First-principles data

compound; space group; case; functional; remark; result
CaLaFeMoO6; Pc, no. 7; -; r2SCAN+U and HSE06; -; "elastic tensor component C11 271 GPa; elastic tensor component C12 151 GPa; elastic tensor component C13 121 GPa; elastic tensor component C22 263 GPa; elastic tensor component C23 120 GPa; elastic tensor component C33 295 GPa"
Na5H7Se4O18; P-1, no. 2; mobile holes (h⁺); r2SCAN + spin-orbit coupling; The holes are so heavy that they may hop rather than move in bands, which the calculation assumes; "S (600 K, doping 1e+18 cm⁻³) 800 uV/K; S (600 K, doping 1e+19 cm⁻³) 602 uV/K; S (600 K, doping 1e+20 cm⁻³) 403 uV/K; S (600 K, doping 1e+21 cm⁻³) 198 uV/K"
warwickite MgScO(BO3); -; at 600 K; r2SCAN meta-GGA; -; "3rd-order/2nd-order force ratio in percent for thermal displacements with classical statistics 18; percentage contribution of four-phonon processes to the scattering of heat-carrying phonons 16; tunnelling contribution as a percentage of thermal conductivity 25"
CuZnV2O7; C2, no. 5; -; r2SCAN and HSE06; -; "longitudinal piezoelectric e constant maximised over direction 0.23 C/m2; maximum longitudinal piezoelectric coefficient d33* 2.0 pC/N; maximum piezoelectric strain constant in shear 6.4 pC/N; unsigned hydrostatic piezo coefficient dh 3.1 pC/N; maximum longitudinal piezoelectric voltage coefficient g33* 23.8 mV m/N; largest squared electromechanical coupling coefficient for thickness vibration 0.5 %"